Computed values

When RuPtRh4Co2Al8 [P2/m, #10] is calculated with r2SCAN, the calculated band gap is 0.00 eV. When the (10-10) barium hafnium sulfide surface [R-3c, #167] (thickness t = 6.1 Å) is calculated with r2SCAN, the calculated band gap is 2.18 eV. When the (111) Pd2P surface [Fm-3m, #225] (thickness t = 9.8 Å) is calculated with r2SCAN, the calculated band gap is 0.00 eV. When TaNbCr2Mo8 [C2/m, #12] is calculated with PBEsol, the calculated band gap is 0.00 eV.